First-principles data

rev-vdW-DF2 run on surface-bound CH3 on silicon-terminated tetragonal WSi2(112) finished: zero-point energy change on adsorption = 0.16 eV, net Bader charge on the adsorbate = -0.63 e, work function change on adsorption (one adsorbate per 1.24 nm²) = -0.17 eV, highest harmonic wavenumber of the adsorbate = 3027 cm-1
ωB97M-V//r²SCAN+rVV10 with a CCSD(T) cluster correction run on α-cristobalite SiO2(101) with 4.9 Q3 silanols (single Si-OH) per nm², reaction O-AlMeCl* + H2O → O-AlCl(OH)* + CH4 (co-reactant's ligand exchange; following O-H* + AlMe2Cl → O-AlMeCl* + CH4; the grafted Al is bonded to one O and one OH of the surface), 1.63 nm² surface cell (remark: not checked against measurements) finished: adsorption energy before reaction (negative if bound) = -1.03 eV, reaction energy (from the separated reactants to the separated products) = -1.46 eV, reaction energy (from the separated reactants to the adsorbed products, before desorption) = -1.62 eV, desorption energy of the gaseous product = 0.16 eV
PBE0-D3(BJ) run on gas-phase reaction SiF3(NHiPr) → SiF3(NH2) + propene finished: magnitude of the transition state's imaginary frequency = 1726 cm-1, C-H distance in the transition state (breaking bond) = 1.285 Å, N-C distance in the transition state (breaking bond) = 2.214 Å, N-H distance in the transition state (forming bond) = 1.485 Å
RPBE//rev-vdW-DF2 run on Si(CH3)2(OC(CH3)(CHC(CH3)(O))) adsorbed on Ru(0001) (remark: the same calculation in rev-vdW-DF2 missed its lab check) finished: formation energy (against CH4(g), H2O(g), SiH4(g) and H2(g)) = 6.41 eV
LAK on r²SCAN geometries run on a-InGaZnO4 (low density, 5.24 g/cc), Zn atom (neighbours O at 1.89, 1.92, 2.05 and 2.08 Å; nearest metal In at 2.92 Å; 2.36 Å from the defect) at interstitial H (charge +1; as a hydroxyl; nearest metals Zn at 2.4 Å, In at 2.5 Å, In at 2.7 Å, In at 2.7 Å and Zn at 3.6 Å) (remark: such values missed their lab check; a learned potential made the glass) finished: quadrupole coupling C_Q of ⁶⁷Zn = 21.6 MHz, field-gradient asymmetry η = 0.84
optB88-vdW//rev-vdW-DF2 run on the reaction Mo((CH3)3CN)2(N(CH3)2)2* → Mo(CH3C(CH2)(CH3)N)((CH3)3CN)(N(CH3)2)2* + H* on Mo(110) precovered with 11.4 Si per nm², 1.75 nm² cell (remark: the same calculation in rev-vdW-DF2 missed its lab check on clean surfaces' barriers; the surface itself rearranges) finished: activation barrier from the adsorbed reactant = 1.58 eV
HSE06+D3(BJ)//r²SCAN+rVV10 run on single Au adatom on 4H-SiC(0001), with one H on each top Si atom, any adsorbate–surface reaction included (remark: the same calculation in r2SCAN+rVV10 missed its lab check; it reacts with the surface, and a lower structure may well be missing) finished: binding energy against the free atom (positive if bound) = 1.00 eV
PBEsol ΔSCF on r²SCAN+rVV10 geometries run on bare (001) surface of monoclinic HfO2, S atom (bonded to H and C, and to Hf of the surface; donating an H bond to O) of intact adsorbed EtSH, surface coverage 0.95 nm⁻² (remark: not checked against measurements; the surface is metastable, as it has a lower form; at best metastable, as a reacted form is lower) finished: core-level S 2p3/2 binding-energy shift (relative to S bonded to H and C in gaseous EtSH) = -0.13 eV